First-principles data

r²SCAN on r²SCAN+rVV10 geometries gives a surface O atom (bonded to Si, and to Hf of the adsorbate; 0.3 Å below the adsorbate-free surface's top heavy atom) beside the adsorbed product of the step O-Hf(NEt2)3* + H2O → O-Hf(NEt2)2(OH)* + HNEt2 (earlier: Hf(NEt2)4 binds at O-H and loses NEt2 as HNEt2) on (101)-oriented α-cristobalite SiO2 with a single-silanol surface concentration of 4.9 × 10¹⁴ cm⁻² (coverage = 0.61/nm2) (remark: the product may have lower forms) a ground-state q_Bader(O) of -1.49 e and a Bader charge of O with the core hole (hole charge included) of -0.84 e. r²SCAN on r²SCAN+rVV10 geometries gives an O atom (in OH; bonded to H, and to Al of the surface; accepting an H bond from O) of reacted H2O (split into OH (on Al) and H (on O)) on Al2O3 (amorphous, bare surface) (coverage = 0.90/nm2) (remark: one small patch, and a learned potential made the glass; other products may be lower) a ground-state q_Bader(O) of -1.41 e, a Bader charge of O with the core hole (hole charge included) of -0.96 e and a screening electrons gained by the adsorbate with the core hole (Bader count, which overstates charge transfer) of 0.17. r2SCAN predicts that a fluorine–tin defect pair (F_{i}–Sn_{Hf}) in m-hafnia (q = -3) has a q_Bader(O) for one atom 2.0 Å from the defect center of -1.28 e, a q_Bader(O) for one atom 2.1 Å from the defect center of -1.27 e, a q_Bader(O) for one atom 2.7 Å from the defect center of -1.29 e, a q_Bader(Hf) for one atom 2.7 Å from the defect center of 2.64 e, a q_Bader(O) for one atom 2.8 Å from the defect center of -1.33 e and a q_Bader(O) for one atom 2.9 Å from the defect center of -1.30 e. r²SCAN on r²SCAN+rVV10 geometries predicts that a surface O atom (bonded to H and Ga, and to Si of the adsorbate; donating an H bond to O; 0.3 Å above the adsorbate-free surface's top heavy atom) beside intact adsorbed SiMe3Cl on amorphous InGaZnO4 with 6.9 OH groups/nm² (coverage = 0.86/nm2) (remark: one small patch, and a learned potential made the glass; the surface is metastable, as it has a lower form; partly dissociated, with a bond stretched by over 18%; at best metastable, as a reacted form is lower) has a ground-state q_Bader(O) of -1.44 e and a Bader charge of O with the core hole (hole charge included) of -0.90 e. r²SCAN on r²SCAN+rVV10 geometries predicts that a surface O atom (bonded to 3 Zr, and to Zr of the adsorbate; 0.9 Å below the adsorbate-free surface's top heavy atom) beside the adsorbed product of the step O-Zr(NMe2)3* + O3 → O-Zr(NMe2)2(NMeCH2-OOOH)* (earlier: Zr(NMe2)4 binds at O-H and loses NMe2 as HNMe2) on hydroxylated monoclinic ZrO2(-111) surface (4.5 bridging OH/nm²) (coverage = 0.75/nm2) (remark: the product may have lower forms) has a ground-state q_Bader(O) of -1.37 e and a Bader charge of O with the core hole (hole charge included) of -0.85 e.